compound  system  method  remark  energy of the most strongly bound state found (relative to the separated reactants) [eV]  reaction energy (from the most strongly bound state found to the separated products) [eV]
β-ZrF4(100)  ligand transfer F* + TiBr4 → Br* + TiFBr3, which hands Br to a top Zr atom (originally bonded to 6 F), 1.54 nm² cell  HSE06-D3(BJ)//r2SCAN+rVV10  not checked against measurements  -0.97  1.02
F-covered amorphous HfO2 (6.7 F atoms/nm²)  ligand transfer F* + Al(CH3)3 → CH3* + AlF(CH3)2, which hands CH3 to a top Hf atom (originally bonded to 5 F and 1 O), surface unit cell of 1.19 nm²  RPBE//r2SCAN+rVV10  not checked against measurements; one patch of a glass that a learned potential made; the surface is metastable, as it has a lower form  -0.97  1.25